First-principles data

Crystal	Symmetry	Case	Functional	Remark	Result
F-terminated monoclinic HfO₂(001) (7.6 bridging F/nm²)	-	surface Hf atom (bonded to 4 O and 2 F, and to N of the adsorbate; 1.1 Å below the adsorbate-free surface's top heavy atom) beside intact adsorbed NF3, coverage 0.95 per nm²	r2SCAN+rVV10	one of several forms of this termination; the surface is metastable, as it has a lower form; at best metastable, as a reacted form is lower	shortest bond length Hf-O 1.93 Å; longest bond length Hf-O 2.19 Å; shortest bond length Hf-F 2.09 Å; longest bond length Hf-F 2.14 Å; bond length Hf-N (to the adsorbate) 2.63 Å
pristine Ir(111)	-	C atom (bonded to 3 H and N; one of 4 alike) of intact adsorbed Zr(NEtMe)4, coverage 0.63 per nm²	PBEsol ΔSCF on r2SCAN+rVV10 geometries	its lab check passed, but had no case like this	core-level C 1s binding energy (from the Fermi level, calibrated to one measured line) 284.51 eV
HfN	Fm-3m	C trapped at a vacancy of Hf, C next to 1 N, host N displaced off the lattice sites, including the vacancy's formation, C taken from CH4 with release of H2, removed Hf referred to the pure element	PBEsol on rescaled r2SCAN geometries	not checked against measurements	solution energy (without zero-point energy) 6.95 eV; solution energy (with zero-point energy from r2SCAN) 6.45 eV
α-cristobalite SiO₂(101) with a single-silanol density of 4.9 nm⁻²	-	band of the O-H stretch of weakly hydrogen-bonded OH bonded to Si (the lower in wavenumber of 2 such; 2 modes per cell) at the reacting site before the step O-H* + HfCp(NMe2)3 → O-Hf(C5H5)(NMe2)2* + HNMe2, 1.6 nm² cell	GGA-PBEsol	not checked against measurements; rough, from few k-points	infrared intensity (per cell, summed over both in-plane directions) 1100 km/mol
bare amorphous InGaZnO₄	-	band of the rock of CH3 bonded to two Zn (the higher in wavenumber of 2 such; one mode per cell) at the reacting site after the step AlMe2* → AlMe* + Me* (earlier: AlMe3 monomer dissociates at its bond to Me), 1.2 nm² cell	GGA-PBEsol	not checked against measurements; one small patch, and a learned potential made the glass; the product may have lower forms; rough, from few k-points	infrared intensity (per cell, summed over both in-plane directions) 140 km/mol
clean (010)-oriented β-Ga₂O₃ surface	-	etch step *Ga + *OH + HCl(g) → *Ga-Cl + H2O(g) (HCl turning OH into H2O; once the site has reacted with 1 HCl), 1.37 nm² cell	r2SCAN+rVV10	the surface is metastable, as it has a lower form; charges from the smooth valence density	Bader charge of the reacting O atom at the transition state -1.28 e; Bader charge of the reacting Cl atom at the transition state -0.46 e; Bader charge of the reacting H atom at the transition state 0.47 e
Ta₄N₅	I4/m, no. 87	F at a vacancy trap on the N sublattice, the lowest of the inequivalent N sites, F next to 4 Ta and 12 N, including the vacancy's formation, F taken from F2 gas, removed N referred to the pure element	RPBE on rescaled r2SCAN geometries	not checked against measurements	solution energy (without zero-point energy) -0.28 eV; solution energy (with zero-point energy from r2SCAN) -0.26 eV
Ge(111):Br (1 Br per top Ge)	-	etch step Br2(g) → Br (on a further Br) + Br (on the site's neighbour Br and a further Br), with none of the surface's bonds parted (the first reaction of Br2 near the Ge-Ge back bond of (*Ge)3GeBr), 1.25 nm² cell	RPBE//r2SCAN+rVV10	r2SCAN+rVV10 missed its lab check on barriers; a lower path may exist; another bond may react more easily	activation barrier (from the adsorbed state) 2.35 eV; transition-state energy (relative to the separated reactants) 2.40 eV; reverse barrier 0.34 eV; overall barrier (largest rise from any state to a later one) 2.40 eV